r²SCAN predicts that monoclinic AgAuSe2 (#14) has a 46 component of the elastic stiffness tensor in Voigt notation of 3.1 GPa. r2SCAN+rVV10 gives orthorhombic TaSe2S (#63) a free-carrier plasma energy without interband screening of 3.85 eV, a lowest unscreened intraband plasma energy over electric-field directions of 1.18 eV, a lowest-energy plasmon of 21.50 eV, a solar absorptance of an opaque sample of 58 %, a luminous transmittance of a 10 nm thick film of 50 % and a hyperbolic bandwidth of 0.88 eV. r2SCAN+rVV10 predicts that C7H12AgNO3S (C2) has an electric field gradient (EFG) Vzz at sulfur nuclei of -19.9 ×10²¹ V/m², a S-site field-gradient asymmetry parameter of 0.75, an absolute value of the nuclear quadrupole coupling constant of sulfur of 33.4 MHz and a highest nuclear quadrupole resonance frequency of sulfur of 18.2 MHz. r²SCAN gives tetragonal SrCo2P2N (#139) an optical dielectric constant (real part, 633 nm) of 3.8 and an ε2 at 633 nm of 7.5. r²SCAN predicts that monoclinic Rb2CuV2O4(PO4)2 (#14) has a band-gap shift per unit pressure of 6.9 meV/GPa, a theoretical band gap volume deformation potential of -0.27 eV, a theoretical aV (lowest direct gap) of 0.08 eV, a relative change in magnetic moment per unit volumetric strain, (dM/M)/(dV/V) of -0.01 and a bulk modulus of 39.6 GPa. r2SCAN+U predicts that triclinic Rb4CuPu3O12 (#1) has an electric field gradient (EFG) Vzz at copper nuclei of -9.35 ×10²¹ V/m², a Cu-site field-gradient asymmetry parameter of 0.03, an absolute value of the nuclear quadrupole coupling constant of copper of 49.8 MHz and a highest nuclear quadrupole resonance frequency of copper of 24.9 MHz. r2SCAN+rVV10 gives Li4IBr2Cl (Pmn21) a volume of 25.0 Å³/atom. r²SCAN predicts that rhombohedral SrCa2YAu4 (#166) has a Fermi-level DOS including spin-orbit effects of 0.65 per eV per atom. r²SCAN predicts that orthorhombic ZnMnTiS4 (#74) has an avg. Bader charge (Zn) of 0.99 e, an avg. Bader charge (Mn) of 1.32 e, an avg. Bader charge (Ti) of 1.87 e and an avg. Bader charge (S) of -1.04 e. r²SCAN predicts that tetragonal La2Pd4SbP3 (#115) has an E_form of -0.97 eV per atom. r2SCAN+rVV10 shifted to the HSE06 gap gives monoclinic Cs6Br5Cl (#12) a RI (long-wavelength limit) of 1.61, an ε_inf of 2.60, an index of refraction at 589 nm of 1.64, a birefringence in the long-wavelength limit of 0.000, a birefringence Δn at 589 nm of 0.000 and a νd of 39. r2SCAN+rVV10 predicts that CsNaPdAs2 (Cmcm) has an avg. Bader charge (Cs) of 0.70 e, an avg. Bader charge (Na) of 0.84 e, an avg. Bader charge (Pd) of -0.32 e and an avg. Bader charge (As) of -0.61 e. r2SCAN shifted to the HSE06 gap predicts that orthorhombic Zr3O3N2 (#36) has a refractive index at 589 nm for light polarized along a of 2.26, an index of refraction for b-polarized light (589 nm) of 2.41 and a refractive index along the c axis at 589 nm of 2.34. r2SCAN+rVV10 predicts that monoclinic SrSnS2 (#14) has a volume of 26.0 Å³/atom. r²SCAN predicts that tetragonal HfGa2Ge (#139) has a reflectivity for light of wavelength 450 nm of 65 %, a reflectivity for light of wavelength 550 nm of 64 %, a reflectivity for light of wavelength 633 nm of 63 % and a reflectivity for light of wavelength 650 nm of 63 %. r²SCAN predicts that monoclinic Sc3Cu2Al4 (#12) has a Cu–Al nearest-neighbor distance of 2.45 Å, a Sc–Al nearest-neighbor distance of 2.88 Å and a Sc–Cu nearest-neighbor distance of 2.93 Å. r²SCAN gives Li10B14O25Cl2 (F23) a K/μ of 1.32, a P-wave velocity VP of 9.09 km/s, a shear sound velocity of 5.58 km/s, a mean sound velocity vm of 6.16 km/s, a ΘD of 893 K and a minimum phonon thermal conductivity of 2.7 W m-1 K-1. r2SCAN+rVV10 gives NaGeAs3 (P21/m) an absolute value of the nuclear quadrupole coupling constant of germanium of 50.0 MHz and a highest nuclear quadrupole resonance frequency of germanium of 8.33 MHz. r²SCAN predicts that Mn2Fe5Al (I4/mmm) has a shear modulus μ of 58.9 GPa, a Young's modulus (Y) of 155 GPa, a Poisson's ratio of 0.32, a volumetric mass density of 6.94 g/cc, a bulk modulus of 143 GPa and a universal elastic anisotropy (AU) of 6.8. r²SCAN gives tetragonal Sr5GeSi2 (#140) a Ge 4s electron count per atom (filled states) of 1.7, a DOS-weighted average of E − EF over occupied Ge 4s states of -7.36 eV, a Ge 4p electron count per atom (filled states) of 4.3, a DOS-weighted average of E − EF over occupied Ge 4p states of -1.07 eV, a Si 3p electron count per atom (filled states) of 4.0 and a DOS-weighted average of E − EF over occupied Si 3p states of -1.45 eV. r2SCAN+rVV10 gives monoclinic Rb2(SH)I (#11) a H–S nearest-neighbor distance of 1.35 Å, a Rb–S nearest-neighbor distance of 3.37 Å and a Rb–I nearest-neighbor distance of 3.55 Å. r²SCAN predicts that monoclinic Au8In3Ge2 (#12) has a reflectivity for light of wavelength 450 nm of 70 %, a reflectivity for light of wavelength 550 nm of 72 %, a reflectivity for light of wavelength 633 nm of 74 % and a reflectivity for light of wavelength 650 nm of 74 %. r²SCAN predicts that ZrRu4Si2 (Pnma) has an E_form of -0.70 eV per atom. r²SCAN predicts that Ta2Mo13 (P-1) has a volume of 15.9 Å³/atom. r2SCAN+rVV10 gives orthorhombic Sn4SeS3 (#31) an occupied S 3p band center relative to the valence band maximum of -3.26 eV. r2SCAN+U predicts that CoMnV4O12 (P1) has a V–O nearest-neighbor distance of 1.64 Å, a Co–O nearest-neighbor distance of 2.04 Å and a Mn–O nearest-neighbor distance of 2.08 Å. r²SCAN predicts that orthorhombic Ti6O2N (#58) has a Ti–N nearest-neighbor distance of 2.08 Å and a Ti–O nearest-neighbor distance of 2.10 Å. r2SCAN+rVV10 gives monoclinic Rb6AuI2Cl3 (#12) a mean Bader basin volume V_Bader of Rb of 29.6 Å³, a mean Bader basin volume V_Bader of Au of 53.7 Å³, a mean Bader basin volume V_Bader of I of 60.3 Å³ and a mean Bader basin volume V_Bader of Cl of 41.2 Å³. r²SCAN predicts that tetragonal Ba2MgPt4In3 (#115) has an absolute value of the nuclear quadrupole coupling constant of magnesium of 5.68 MHz and a highest nuclear quadrupole resonance frequency of magnesium of 1.70 MHz. r2SCAN+rVV10 predicts that La4PTeS2 (P2/m) has a free-carrier plasma energy without interband screening of 3.26 eV, a lowest unscreened intraband plasma energy over electric-field directions of 2.64 eV, a lowest-energy plasmon of 1.82 eV, a width of the transparent region above the plasmon frequency of 0.00 eV, a solar absorptance of an opaque sample of 55 % and a luminous transmittance of a 10 nm thick film of 76 %. r²SCAN gives triclinic Ca4GeN4 (#2) a Ge 4s electron count per atom (filled states) of 1.0, an occupied Ge 4s band center relative to the valence band maximum of -9.75 eV, a Ge 4p electron count per atom (filled states) of 1.3, an occupied Ge 4p band center relative to the valence band maximum of -3.06 eV, a N 2p electron count per atom (filled states) of 4.7 and an occupied N 2p band center relative to the valence band maximum of -1.38 eV. r2SCAN+rVV10 gives orthorhombic Y7IrSe5 (#36) an Y–Ir nearest-neighbor distance of 2.80 Å and an Y–Se nearest-neighbor distance of 2.81 Å.